First-principles data

With r2SCAN+rVV10, we obtain for Hg<sub>2</sub>Zn<sub>2</sub>TeSe<sub>3</sub> [C2] a shear modulus of 20 GPa and a Young's modulus of 53 GPa.